According to rev-vdW-DF2//r²SCAN+rVV10, the reaction O-Hf(MeCp)2(OMe)* + O3 → O-Hf(MeCp)(OMe)(MeCpO3)* (oxidant's insertion; following O-H* + Hf(MeCp)2Me(OMe) → O-Hf(MeCp)2(OMe)* + CH4; the grafted Hf is bonded to one O of the surface) on α-cristobalite SiO2(101) with 4.9 single silanols per nm² (1.63 nm² cell) (remark: not checked against measurements; one determinant describes ozone poorly) has an activation barrier (from an intermediate) of 0.11 eV, a transition-state energy (relative to the separated reactants) of -0.61 eV, a reverse barrier of 0.27 eV and an overall barrier (largest rise from any state to a later one) of 0.11 eV.